Calculated properties

Calculations on solid C9H27Ge3P (SMILES [CH3][Ge]([CH3])([CH3])[P]([Ge]([CH3])([CH3])[CH3])[Ge]([CH3])([CH3])[CH3]) (molecular crystal, P21/c symmetry, primitive-cell Z = 4, hypothetical structure with the Si analogue as template) with rev-vdW-DF2 (remark: this method missed its lab check on differences between like compounds; probably too high, as the crystal has no thermal expansion or disorder) yield an entropy change on sublimation at 298 K and 1 bar of 209 J/(mol K).
With RPBE, we obtain for diffusion of Re along the Σ11 (113)[1-10] symmetric tilt GB in fcc Rh (remark: the same calculation in r2SCAN missed its lab check; not relaxed in its magnetic state) an E_segr vs the solute in its ground-state site in bulk Rh (<0 = bound) of -0.01 eV.
Calculations on the gas-phase abstraction Ru(C2H5)Cp(CO)2 + F → Ru(CH3CH)Cp(CO)2 + HF with r2SCAN-D4//ωB97X-D3(BJ) (remark: the same calculation in ωB97M-V missed its lab check on transition metals' reaction enthalpies) yield a reaction enthalpy ΔHr (298 K) of -172.9 kJ/mol.
Calculations on Pd_i migration in hexagonal zirconium boride ZrB2 in P6/mmm, No. 191 with RPBE on r2SCAN geometries (remark: not checked against measurements) yield an in-plane migration barrier, (001) plane of 3.30 eV, an upper bound on the barrier to 3D long-range migration, Em of 3.37 eV, a ΔE (true interstitial − most stable form, on a host atom's site) of 2.95 eV and an Em for the direct interstitial mechanism, solute never residing on a host site of 0.35 eV.
With transition-state theory with Eckart tunneling on PBE0-D3(BJ)//ωB97X-D3(BJ), we obtain for the gas-phase abstraction Ru(chd)(CO)3 + Br → Ru(cyclo[CH2CHCHCHCHCH])(CO)3 + HBr (chd: 1,3-cyclohexadiene) (remark: not checked against measurements; overstated, as the saddle lies below the reactants) a log₁₀ of the rate coefficient in cm³ molecule⁻¹ s⁻¹ at 100 °C in the high-pressure limit of -9.6, a log₁₀ of the rate coefficient in cm³ molecule⁻¹ s⁻¹ at 200 °C in the high-pressure limit of -9.5, a log₁₀ of the rate coefficient in cm³ molecule⁻¹ s⁻¹ at 300 °C in the high-pressure limit of -9.6 and a log₁₀ of the rate coefficient in cm³ molecule⁻¹ s⁻¹ at 400 °C in the high-pressure limit of -9.7.
Calculations on Sc diffusing by the vacancy mechanism in hexagonal tantalum silicide TaSi2 in P6222, No. 180 (substitutional on the Ta site, paired with V_Ta) with RPBE on r2SCAN geometries (remark: not checked against measurements; an upper bound; activation energies built on it missed their lab check) yield an energy barrier for migration parallel to [001] of 5.42 eV, an upper bound on the barrier to 3D long-range migration, Em of 5.48 eV and a highest transition-state energy among the impurity hops, referenced to the ground-state impurity–vacancy complex of 5.35 eV.
With optB88-vdW//rev-vdW-DF2, we obtain for the reaction Si3H8* → SiH3SiH2SiH2* + H* on Ru/Si-terminated CsCl-type RuSi(110) precovered with 14.4 Si per nm² (0.97 nm² cell) (remark: the same calculation in rev-vdW-DF2 missed its lab check on clean surfaces' barriers) a forward activation barrier from the adsorbed reactant of 0.77 eV and a saddle-point energy with respect to the gaseous reactant of 0.12 eV.
With DFT-r2SCAN, we obtain for Be_Al–Ga_Al in wurtzite AlN (charge -1, atom: Be with 4 N at 1.82 to 1.84 Å, part of the defect) a ground-state Bader charge of Be of 1.71 e.
Calculations on gaseous AlF3(py) (name: trifluoro(pyridine)aluminium) with G0W0@ωB97X-D3(BJ)//ωB97X-D3(BJ) (remark: not checked against measurements) yield an EB of occupied level 8 (numbered from the HOMO, degenerate levels grouped) of 14.5 eV, an EB of occupied level 9 (numbered from the HOMO, degenerate levels grouped) of 15.2 eV, an EB of occupied level 10 (numbered from the HOMO, degenerate levels grouped) of 15.4 eV, an EB of occupied level 11 (numbered from the HOMO, degenerate levels grouped) of 16.0 eV, an EB of occupied level 12 (numbered from the HOMO, degenerate levels grouped) of 16.4 eV and an EB of occupied level 13 (numbered from the HOMO, degenerate levels grouped) of 16.7 eV.
With transition-state theory on r2SCAN+rVV10, we obtain for the reaction BH3 → BH2* + H* (dissociative adsorption) on bare cubic TaN(100), distorted (1.54 nm² surface cell) (remark: this method missed its lab check on barriers; its electronic state is in doubt; the ideal slab's distortion is peculiar to this cell) a lg(k/s⁻¹), adsorbed state → TS, at 100 °C of 3.8, a lg(k/s⁻¹), adsorbed state → TS, at 200 °C of 5.9, a lg(k/s⁻¹), adsorbed state → TS, at 300 °C of 7.2 and a lg(k/s⁻¹), adsorbed state → TS, at 400 °C of 8.2.
With DFT-r2SCAN, we obtain for Li_Zr in ferroelectric orthorhombic ZrO2 an unpaired electron count at charge +2 of 1 and a μ_Li in the PAW sphere at defect charge state q = +2 of 0.00 Bohr magnetons.
With harmonic transition-state theory on RPBE//rev-vdW-DF2, we obtain for the reaction CHCHCHCHC* → CHCHC* + C2H2* on Si-terminated ZrSi2(021) (axes c < a < b) a decadic logarithm of the forward rate coefficient in s⁻¹ at 200 °C of 2.1, a decadic logarithm of the forward rate coefficient in s⁻¹ at 300 °C of 3.9, a decadic logarithm of the forward rate coefficient in s⁻¹ at 400 °C of 5.1 and a common logarithm of the rate constant of the back reaction in s⁻¹ per site, at 300 °C and unit coverages of 1.3.
Calculations on the post-reaction complex of the ligand exchange TaCl5 + In(CH3)3 → Ta(CH3)Cl4 + In(CH3)2Cl in the gas phase (spin multiplicity 1) with r2SCAN-D4//ωB97X-D3(BJ) (remark: not checked against measurements) yield an enthalpy relative to the separated reactants at 298 K of -110.3 kJ/mol.
Calculations on argon trapped by the nitrogen vacancy in tetragonal titanium aluminum nitride TiAlN2 in I41/amd, No. 141 with r2SCAN+rVV10 on rescaled r2SCAN geometries (remark: not checked against measurements; the small cell strains the interstitial, raising its energy) yield a common logarithm of the vacancy content per matrix atom that puts half of the Ar in Ar–vacancy complexes at 100 °C of -82.4, a common logarithm of the vacancy content per matrix atom that puts half of the Ar in Ar–vacancy complexes at 400 °C of -45.7 and a common logarithm of the vacancy content per matrix atom that puts half of the Ar in Ar–vacancy complexes at 800 °C of -28.7.
Calculations on splitting of Mo(CO)6* into co-products Mo(CO)5* and CO* on the (321) face of molybdenum with harmonic transition-state theory on r2SCAN+rVV10//rev-vdW-DF2 (remark: the same calculation in rev-vdW-DF2 missed its lab check on barriers) yield a decadic logarithm of the forward rate coefficient in s⁻¹ at 200 °C of 12.7, a decadic logarithm of the forward rate coefficient in s⁻¹ at 300 °C of 12.7, a decadic logarithm of the forward rate coefficient in s⁻¹ at 400 °C of 12.7 and a common logarithm of the rate constant of the back reaction in s⁻¹ per site, at 300 °C and unit coverages of 1.6.
With HSE06 on r2SCAN geometries, we obtain for an O atom (bonded to 1 In and 2 Ga; to 1 In, 2 Ga and 1 Zn without the defect; 2.75 Å from the defect) at an O vacancy holding one H (charge -1; as H on metal; the missing O was bonded to 1 In, 1 Ga and 1 Zn; nearest metals Zn at 1.7 Å, In at 1.9 Å, Ga at 2.3 Å, Ga at 2.6 Å and Ga at 3.1 Å) in amorphous InGaZnO4 (remark: such values missed their lab check; a learned potential made the glass; it may ionize in a larger cell; metals trap two of the electrons, and in HSE06 such forms are almost never as stable as charge +1) a C_Q (e²qQ/h) of ¹⁷O of 4.92 MHz.
Calculations on an In atom (bonded to 5 O; 2.89 Å from the defect) at interstitial H (charge -1; as a hydroxyl; nearest metals In at 2.8 Å, In at 2.9 Å, Ga at 2.9 Å, In at 3.0 Å and In at 3.1 Å) in a-In-Ga-O (cation ratio In:Ga = 2:1) with DFT-r2SCAN (remark: not checked against measurements; a learned potential made the glass; metals trap two of the electrons, and in HSE06 such forms are almost never as stable as charge +1; includes a lasting rearrangement of the glass; without the cell's charged background, about 0.2 eV higher per unit of positive charge; with the core hole its sign may differ) yield an initial-state indium 1s core-electron binding energy minus its mean value in the film without defects of 0.22 eV and an initial-state ΔBE(In 1s) vs. the same atom without the defect of 0.18 eV.
Calculations on the reaction Ga(CH3)3(g) → Ga(CH3)2* + CH3* (dissociative adsorption; Ga(CH3)2 goes to the N atom and CH3 to the B atom) at two bonded surface atoms (bare B and bare N) on clean GaN (10-10) facet (1.32 nm² surface cell) with r2SCAN+rVV10 yield a ZPE contribution to the surface reaction barrier Ea, referenced to the adsorbed reactant of 0.00 eV, a ΔE_ZPE of the TS with respect to the separated reactants of 0.04 eV, a ZPE contribution to the adsorption energy of the precursor state before reaction of 0.04 eV and a ZPE contribution to the overall reaction energy, from the separated reactants to the product of 0.08 eV.
Calculations on the breaking of the Si-O bond in a cluster model of SiO2, SiF3-OSiF3, by HF with H3O⁺ participation in the aqueous phase (3 additional explicit water molecules, 1 M preassociated etchant, associative pathway) with LC-ωPBE-D3(BJ)/SMD//B3LYP-D4 (remark: this method missed its lab check) yield a G(product complex) − G(separated reactants) at 25 °C of 27.9 kJ/mol.
With HSE06 ΔSCF on r2SCAN+rVV10 geometries, we obtain for an O atom (in a molecule with no bond to the surface; bonded to C; accepting 2 H bonds from O) of intact adsorbed 2,2,6,6-tetramethyl-3,5-heptanedione (enol) on silylated SiO2 (α-cristobalite, (101) face) with 2.4 –OSi(CH₃)₃ and 2.4 residual OH per nm² (at a coverage of 0.61/nm²) (remark: its lab check passed, but had no case like this; one of several forms of this termination) an EB(O 1s) (adsorbate-free surface E_vac = 0, calibrated to one experimental line) of 536.93 eV and an O 1s core-level shift with respect to the substrate line of -0.30 eV.
With a mean-field microkinetic model on RPBE//rev-vdW-DF2 (worse than guessing on published processes), we obtain for RhSi growth on the Si-terminated (011) surface of MnP-type RhSi (lattice parameters b < a < c) by thermal ALD with Rh(CH2CHCH2)3 first and SiH2Cl2 second (doses: 10 Pa for 2 s then 100 Pa for 10 s, with 5 s purges) (remark: this model missed its lab check; growth from the precursor alone may be false; the precursor already loosens a ligand as it lands; the model has no sink for the precursor's carbon, so any that stays limits growth; some by-products' volatility is assumed; no growth of RhSi, with solid C favoured; that may be false, as this functional puts deposition too far uphill) a net Rh deposition per ALD cycle at 200 °C of 0.0076 atoms/nm² and a net Si deposition per ALD cycle at 200 °C of 0.00 atoms/nm².
Calculations on the reaction Ni(acac)* → Ni* + acac* on Al-terminated Ni2Al3(10-11) (acac: acetylacetonate) with RPBE//rev-vdW-DF2 (remark: the barrier may be too low, as DFT didn't follow the whole path; the barrier may be far too high, as the path may not begin at the reactant's lowest pose; an earlier saddle may be higher) yield a forward activation barrier from the adsorbed reactant of 0.68 eV.
Calculations on a Ga atom (bonded to 4 O at 1.81 to 1.93 Å) in amorphous Ga-Zn oxide (Ga:Zn = 1:5) (defect-free, quenched sample 3) with r2SCAN with semicore states (remark: such values missed their lab check; a learned potential made the glass) yield a ⁷¹Ga quadrupole coupling constant (C_Q) of -21.7 MHz.
Calculations on an O vacancy near the interface of amorphous La2O3 on amorphous HfO2 (5.7 Å into the amorphous La2O3 from interface 1, at a site bonded to 4 La) with DFT-r2SCAN (remark: one site in one model; a metastable level in HSE06; the glass itself may hold the carrier; a lower electronic state wasn't relaxed; a nearby site is lower; a lower state of another sort isn't counted; not converged with the cell's size; the same calculation in HSE06 missed its lab check) yield a (+1/0) charge transition level above the VBM of amorphous La2O3 of 3.39 eV.